Computed values

PBE gives a neutral B vacancy (site 2 of 4) in MoCrB8 (C2/m) (30-atom cell) an electronic DOS in a window of about ±0.4 eV centered on the Fermi energy of 0.240 states/eV per atom.
LDA predicts that the point defect B$_{C}$ (4-fold site) in TaSi$_3$C$_2$Ge$_2$ (No. 6) (doped with 25% boron) has an electronic DOS in a window of about ±0.4 eV centered on the Fermi energy of 0.296 states/eV per atom.
rev-vdW-DF2 predicts that the point defect Cr$_{Pt}$ (site 2 of 3) in Pt$_3$SSe$_5$ (No. 156) (1 out of 12) has an electronic DOS in a window of about ±0.4 eV centered on the Fermi energy of 0.225 states/eV per atom, a spin polarization near E$_F$ of 2.34 %, a total magnetization of the cell of 2.899 μ_B and a highest spin moment of any atom of 2.810 μ_B.
BLYP predicts that Si$_4$CGe$_3$ (No. 38) has an electronic DOS in a window of about ±0.4 eV centered on the Fermi energy of 0.127 states/eV per atom.
r2SCAN predicts that V substituting for Hf (next to 1 C and 2 N) in Hf4CN (Cmmm) (6.25% V) has an electronic DOS in a window of about ±0.4 eV centered on the Fermi energy of 0.437 states/eV per atom.
SCAN gives the point defect Ti$_{Hf}^{0}$ (next to 3 C and 3 N) in Hf$_2$Ti$_3$CN$_4$ (No. 160) (40 atoms/cell) an electronic DOS in a window of about ±0.4 eV centered on the Fermi energy of 0.353 states/eV per atom.
PBE predicts that a neutral Au-on-Cu antisite in L12 Cu3Au (Pm-3m) (32-atom cell) has an electronic DOS in a window of about ±0.4 eV centered on the Fermi energy of 0.304 states/eV per atom.
PBE predicts that a (0 1 0) slab of MnP-type PtSi (thickness t = 3.6 Å) (remark: doubtful) has an electronic DOS in a window of about ±0.4 eV centered on the Fermi energy of 0.549 states/eV per atom.
PBE gives Heusler TiFe2Sn (Fm-3m) an electronic DOS in a window of about ±0.4 eV centered on the Fermi energy of 0.371 states/eV per atom.
PBEsol gives ordered ZrSi$_{1.25}$Ge$_{0.75}$ (No. 8) an electronic DOS in a window of about ±0.4 eV centered on the Fermi energy of 0.260 states/eV per atom and a ΔE$_{mix}$ vs. Cmcm ZrGe$_2$ and Cmcm ZrSi$_2$ of 11.67 meV/atom.
PBEsol predicts that the point defect C$_{B}$ (next to 2 B) in cobalt nickel boride CoNiB$_2$ (No. 38) (doped with 12.5% carbon) (remark: doubtful: the average over energy may be far from the value at the Fermi level itself, and can even change the other way) has an electronic DOS in a window of about ±0.4 eV centered on the Fermi energy of 0.476 states/eV per atom.
PW91 predicts that the europium sulfide EuS (No. 225) (remark: doubtful) has an electronic DOS in a window of about ±0.4 eV centered on the Fermi energy of 0.853 states/eV per atom and a spin polarization near E$_F$ of 80.52 %.
PBEsol predicts that the point defect Sr$_{Ca}$ in calcium nitride CaN$_2$ (No. 139) (1 out of 8) has an electronic DOS in a window of about ±0.4 eV centered on the Fermi energy of 0.451 states/eV per atom.
r2SCAN predicts that TiWC (P3m1) has an electronic DOS in a window of about ±0.4 eV centered on the Fermi energy of 0.336 states/eV per atom.
PBE+D3(BJ) predicts that Ti2SeS2Te (P3m1) has an electronic DOS in a window of about ±0.4 eV centered on the Fermi energy of 0.591 states/eV per atom and a ΔE$_{mix}$ vs. P3m1 Ti$_2$Se$_3$Te and P3m1 Ti$_2$S$_3$Te of -11.12 meV/atom.
rSCAN gives the sodium lithium gallium hydride NaLiGaH$_2$ (No. 107) an electronic DOS in a window of about ±0.4 eV centered on the Fermi energy of 0.084 states/eV per atom.
optB88-vdW gives W substituting for Sc (site 2 of 2) in Sc6CdIn (P-6m2) (1 in 18) (remark: doubtful: the average over energy may be far from the value at the Fermi level itself, and can even change the other way) an electronic DOS in a window of about ±0.4 eV centered on the Fermi energy of 1.239 states/eV per atom.
LDA gives the point defect V$_{N}^{0}$ in nickel nitride Ni$_3$N (No. 182) (24 atoms/cell) an electronic DOS in a window of about ±0.4 eV centered on the Fermi energy of 1.020 states/eV per atom.
PBEsol predicts that Ti5NbN6 (C2/m) has an electronic DOS in a window of about ±0.4 eV centered on the Fermi energy of 0.422 states/eV per atom.
PBE predicts that the point defect V$_{Pb}^{0}$ in ruthenium lead oxide Ru$_4$Pb$_4$O$_{13}$ (No. 119) (42 atoms/cell) has an electronic DOS in a window of about ±0.4 eV centered on the Fermi energy of 0.546 states/eV per atom.
PBE predicts that the point defect Cs$_{Ba}$ in barium copper zinc arsenide BaCuZnAs$_2$ (No. 119) (1 out of 5) has an electronic DOS in a window of about ±0.4 eV centered on the Fermi energy of 0.450 states/eV per atom.
LDA gives CsCl-type SrCd an electronic DOS in a window of about ±0.4 eV centered on the Fermi energy of 0.747 states/eV per atom.
WC predicts that N substituting for C in Si4GeC3 (P-43m) (16.7% N) has an electronic DOS in a window of about ±0.4 eV centered on the Fermi energy of 0.075 states/eV per atom.
LDA gives the rubidium tungsten oxide RbWO$_3$ (No. 221) an electronic DOS in a window of about ±0.4 eV centered on the Fermi energy of 0.198 states/eV per atom.
r2SCAN predicts that the point defect Ge$_{As}$ (site 5 of 5) in barium gallium arsenide Ba$_7$Ga$_4$As$_9$ (No. 59) (1 out of 18) (remark: doubtful) has an electronic DOS in a window of about ±0.4 eV centered on the Fermi energy of 0.145 states/eV per atom.
GFN1-xTB (tight binding) gives Nb2S3Se (P3m1) an electronic DOS in a window of about ±0.4 eV centered on the Fermi energy of 1.022 states/eV per atom.
PBE gives a neutral H interstitial in Ba2SbVO6 (P4/mmm) (30-atom cell) an electronic DOS in a window of about ±0.4 eV centered on the Fermi energy of 0.232 states/eV per atom, a spin polarization near E$_F$ of 81.71 %, a total magnetization of the cell of 4.551 μ_B and a highest spin moment of any atom of 1.368 μ_B.
vdW-DF2 predicts that the zirconium titanium nitride ZrTi$_2$N$_3$ (No. 164) has an electronic DOS in a window of about ±0.4 eV centered on the Fermi energy of 0.404 states/eV per atom.
LDA gives the point defect O$_{i}^{0}$ in ordered Zr$_{0.2}$Ti$_{0.8}$N (No. 87) (30 atoms/cell) an electronic DOS in a window of about ±0.4 eV centered on the Fermi energy of 0.375 states/eV per atom.
PBE predicts that the point defect Vac$_{Nb}^{0}$ in vanadium niobium carbide VNbC$_2$ (No. 166) (28 atoms/cell) has an electronic DOS in a window of about ±0.4 eV centered on the Fermi energy of 0.392 states/eV per atom.
PBEsol gives the palladium platinum germanide PdPtGe (No. 1) an electronic DOS in a window of about ±0.4 eV centered on the Fermi energy of 0.225 states/eV per atom.
r²SCAN+SOC predicts that As substituting for Si (site 3 of 4) in Sn2GeSi2 (Imm2) (25% As) has an electronic DOS in a window of about ±0.4 eV centered on the Fermi energy of 0.163 states/eV per atom.